With HSE06 ΔSCF on r2SCAN+rVV10 geometries, we obtain for a C atom (bonded to 3 H and N; one of 2 alike) of intact adsorbed SiMe3(NMe2) on bare (111) face of Cu2O (coverage 0.81 per nm²) (remark: its lab check passed, but had no case like this; another termination may be more stable; the surface is metastable, as it has a lower form) a core-level C 1s binding energy (from the vacuum level of the adsorbate-free surface, calibrated to one measured line) of 291.00 eV.